DFT results

formula; symmetry; system; functional; remark; surface energy [J/m²]
Ba-Ag-Cd compound BaAg4Cd; Cmmm; (100) facet; PBEsol; -; 0.77
Ba3LaAgMn2O9; P321; (01-11) surface; r²SCAN; -; 0.94
sodium vanadium telluride (NaV2Te4); C2/m; (40-1) facet; PBEsol; -; 0.30
rubidium potassium bismuth oxide (Rb2KBi3O9); P4/mmm; (101) facet; r²SCAN; -; 0.84
PdCu3Be4; I4/mmm; (001) surface; r²SCAN; -; 1.97
tantalum tungsten arsenide (Ta4WAs5); I4_1; (101) facet; r2SCAN+rVV10; -; 2.23
barium indium selenide (BaIn2Se4); Fddd; (001) facet; r²SCAN; -; 0.40
Cs2MgGeTe4; Fddd; (011) surface; r2SCAN+rVV10; -; 0.19
CrO3; Pnma; (101) surface, no spin; r2SCAN+rVV10; -; 0.21
GeSi3; Pna21; (320) surface; r²SCAN; -; 1.36
ZnTlCsSiTe4(010) surface; Fdd2; -; r²SCAN; -; 0.14
Al3Si2; R-3m; (0001) surface; r²SCAN; -; 0.77
iron orthoniobate (FeNbO4); P-42_1m; (110) facet; r2SCAN+U; -; 0.71
Nb-Zn compound NbZn2; P6_3/mmc; (11-20) facet; r²SCAN; -; 2.03
cuprite copper(I) oxide(221) surface; -; -; r²SCAN; -; 0.86
SnMgSbAs(110) surface; I2_12_12_1; -; r²SCAN; -; 0.56
cobalt aluminum silicide (Co2Al2Si); P-3m1; (10-10) facet, spin-unpolarized; r²SCAN; -; 2.16
hafnium titanium nitride (HfTiN); Cmmm; (201) facet; r²SCAN; -; 2.32
Ca6Pd3PtO12; P-1; (01-1) surface; r²SCAN; -; 0.89
2H-copper indium oxide(20-21) surface; -; -; r2SCAN+U; may be polar; 1.17
LiSr6Mg23; Fm-3m; (310) surface; r²SCAN; -; 0.67
Hf-Ti-Pt-Zn compound Hf2TiPt3Zn3; Cmcm; (010) facet; r²SCAN; -; 1.75
Ti-Mo-Rh compound Ti3Mo5Rh2; P4/mmm; (110) facet; r²SCAN; -; 2.51
ScO; Fm-3m; (100) surface; r²SCAN; -; 1.08
thallium scandium telluride (TlScTe2); R-3m; (10-17) facet; r²SCAN; -; 0.27
Sc2H2S(10-11) surface; P6_3/mmc; -; r²SCAN; -; 1.34
beryllium gallium oxide (Be2Ga2O5); Ima2; (100) facet; r²SCAN; may be polar; 2.41
YMgAu4; F-43m; (210) surface; r²SCAN; -; 0.92
Ba4InO; Cmcm; (041) surface; r2SCAN+rVV10; -; 0.46
Cu3AsS3(10-11) surface; R3c; -; r2SCAN+rVV10; -; 0.48
Mo5Ir3; Amm2; (001) surface; r²SCAN; -; 2.40
lithium nickel titanium oxide (Li3Ni7TiO11); P1; (1-10) facet; r²SCAN; -; 1.30